Calculated properties

Ta$_{10}$W in C2/m was studied in EAM (force field), where its frequency of the lowest Γ-point optical mode (negative values denote imaginary frequencies) equals 85.79 cm-1. MgTl$_2$SiTe$_4$ in I-42m was studied in PET-OMAD-S (machine-learned potential), where its frequency of the lowest Γ-point optical mode (negative values denote imaginary frequencies) equals 25.55 cm-1. BaMn$_3$As$_3$ in P6$_3$/m was studied in MACE-MPA-0 (machine-learned potential), where its frequency of the lowest Γ-point optical mode (negative values denote imaginary frequencies) equals 66.41 cm-1. Within PET-MAD-S 1.6 (machine-learned potential), TiNb$_2$Mo$_3$ in Cmm2 is found to have a frequency of the lowest Γ-point optical mode (negative values denote imaginary frequencies) of 51.08 cm-1. Within DFT-PBEsol, Sc5Ru4Rh in P4/mmm is found to have a frequency of the lowest Γ-point optical mode (negative values denote imaginary frequencies) of 51.62 cm-1. Within PET-OMat-S (machine-learned potential), Sr$_2$NiCuP$_2$ in P-6m2 is found to have a frequency of the lowest Γ-point optical mode (negative values denote imaginary frequencies) of 92.33 cm-1. HfTi$_6$Sn$_4$ in R-3m was studied in DFT-PBEsol, where its frequency of the lowest Γ-point optical mode (negative values denote imaginary frequencies) equals 59.23 cm-1. Ca$_2$Cu$_4$SiGe in P-3m1 was studied in PET-OMAD-S (machine-learned potential), where its frequency of the lowest Γ-point optical mode (negative values denote imaginary frequencies) equals 54.71 cm-1. Within PET-OMat-S (machine-learned potential), Zr$_3$Cr$_2$N$_5$ in C2/m is found to have a frequency of the lowest Γ-point optical mode (negative values denote imaginary frequencies) of 65.50 cm-1. Within rVV10, Hf$_2$TaS$_4$Se$_2$ in C2/m is found to have a frequency of the lowest Γ-point optical mode (negative values denote imaginary frequencies) of 55.26 cm-1. CdCoOS in P4/nmm was studied in DFT-PBEsol, where its frequency of the lowest Γ-point optical mode (negative values denote imaginary frequencies) equals 25.16 cm-1. Within DFT-PBEsol, CaIrP in P2$_1$3 is found to have a frequency of the lowest Γ-point optical mode (negative values denote imaginary frequencies) of 65.42 cm-1.